{"formula": "intermetallic Y3Rh4In7", "sg": "C2/m", "xc": "DFT-r2SCAN", "spectral width of the indefinite-permittivity range [eV]": 0.00, "absorptive part ε_2 of the interband dielectric function averaged from 800 to 2500 nm": 44}
{"formula": "Ca2CoH5", "sg": "I4mm", "xc": "DFT-r2SCAN", "electron effective mass m* [mₑ]": 0.94}
{"formula": "Hf5ZrC6", "sg": "C2/m", "xc": "DFT-r2SCAN", "G [GPa]": 191, "modulus of elasticity in tension [GPa]": 453, "Poisson's ratio (μ)": 0.19, "mass per unit volume [g cm⁻³]": 11.6, "bulk modulus (K) [GPa]": 243, "elastic anisotropy index Aᵁ": 0.01}
{"formula": "intermetallic SrIn2Ga", "sg": "Amm2", "xc": "DFT-r2SCAN", "Ga 4p electron count per atom (filled states)": 2.2, "band center ε_4p − E_F of occupied Ga states [eV]": -2.84}
{"formula": "intermetallic Y3Au3Bi4", "sg": "I-43d", "xc": "r²SCAN+rVV10", "Au–Bi nearest-neighbor distance [Å]": 2.85, "Y–Au nearest-neighbor distance [Å]": 3.08}
{"formula": "manganese indium chromium selenide Mn2InCr3Se8", "sg": "R-3m", "xc": "DFT-r2SCAN", "formation energy relative to the convex hull [meV per atom]": 19, "energy of cohesion [eV atom⁻¹]": 3.67, "mass per unit volume [g cm⁻³]": 5.32}
{"formula": "C12H12N2O4S2", "sg": "C2/c", "xc": "r²SCAN+rVV10", "formation energy relative to the convex hull [meV per atom]": 234, "energy of cohesion [eV atom⁻¹]": 4.86, "mass per unit volume [g cm⁻³]": 1.58}
{"formula": "MnCo5Al6", "sg": "Cmmm", "xc": "DFT-r2SCAN", "bulk modulus K [GPa]": 162}
{"formula": "BaCaVO(PO4)2", "sg": "P2_1/c", "xc": "r²SCAN+U", "V atomic magnetic moment μ(V) [Bohr magnetons]": 0.72}
{"formula": "CeNiAsO", "sg": "P4/nmm", "xc": "DFT-r2SCAN", "DOS(E_F) [per eV per atom]": 0.90}
{"formula": "lanthanum tungsten nitride LaWN3", "sg": "Amm2", "xc": "DFT-r2SCAN", "DOS(E_F) [per eV per atom]": 0.065}
{"formula": "intermetallic Ni2HfGa", "sg": "P6_3/mmc", "xc": "DFT-r2SCAN", "bulk modulus K [GPa]": 174}
{"formula": "iron platinum nitride Fe7PtN2", "sg": "Fm-3m", "xc": "DFT-r2SCAN", "G [GPa]": 82.5, "modulus of elasticity in tension [GPa]": 219, "Poisson's ratio (μ)": 0.33, "mass per unit volume [g cm⁻³]": 9.14, "bulk modulus (K) [GPa]": 210, "elastic anisotropy index Aᵁ": 0.09}
{"formula": "Y4ZnSe2", "sg": "C2/m", "xc": "r²SCAN+rVV10", "Y 4d PDOS at E_F (states/eV/Y atom)": 0.88, "Zn 3d PDOS at E_F (states/eV/Zn atom)": 0.015, "Se 4p PDOS at E_F (states/eV/Se atom)": 0.072}
{"formula": "intermetallic Fe3Zn", "sg": "P2/m", "xc": "DFT-r2SCAN", "formation energy [eV atom⁻¹]": 0.01}
{"formula": "Li2TlSbCl6", "sg": "R-3", "xc": "r²SCAN+rVV10", "average Li Bader charge [e]": 0.91, "average Tl Bader charge [e]": 0.79, "average Sb Bader charge [e]": 1.70, "average Cl Bader charge [e]": -0.72}
{"formula": "uranium copper germanide UCu2Ge2", "sg": "I4/mmm", "xc": "DFT-r2SCAN", "Cu–Ge nearest-neighbor distance [Å]": 2.43, "U–Ge nearest-neighbor distance [Å]": 3.15}
{"formula": "rubidium chromium vanadium sulfide RbCrVS3", "sg": "P2_1/m", "xc": "DFT-r2SCAN", "density-of-states mass of conduction electrons [mₑ]": 7.8, "N_c at 300 K [per cm³]": 5.5e+20, "energy separation to the next conduction band of the same spin [eV]": 0.01, "effective mass of holes [mₑ]": 1.8, "valence band DOS mass [mₑ]": 3.3, "effective density of states in the valence band at 300 K [per cm³]": 1.5e+20}
{"formula": "strontium zirconium antimonide SrZrSb", "sg": "P4/nmm", "xc": "r²SCAN+rVV10", "bulk modulus (K) [GPa]": 54.8}
{"formula": "CaLa12Y3", "sg": "P4/mmm", "xc": "DFT-r2SCAN", "formation energy [eV atom⁻¹]": -0.01}
{"formula": "barium yttrium telluride Ba3Y4Te8", "sg": "C2/m", "xc": "r²SCAN+rVV10", "formation energy [eV atom⁻¹]": -1.72}
{"formula": "bismuth scandium telluride BiSc4Te3", "sg": "Cmmm", "xc": "r²SCAN+rVV10", "average Bi Bader charge [e]": -1.62, "average Sc Bader charge [e]": 1.52, "average Te Bader charge [e]": -1.49}
{"formula": "EuNi2Sb2", "sg": "I4/mmm", "xc": "DFT-r2SCAN", "Eu 5d electron count per atom (filled states)": 1.8, "Eu 4f electron count per atom (filled states)": 6.8, "band center ε_4f − E_F of occupied Eu states [eV]": -0.37, "Ni 3d electron count per atom (filled states)": 9.0, "band center ε_3d − E_F of occupied Ni states [eV]": -1.84, "Sb 5s electron count per atom (filled states)": 1.5}
{"formula": "Ca2Co2GeC", "sg": "Immm", "xc": "DFT-r2SCAN", "DOS(E_F) [per eV per atom]": 0.18}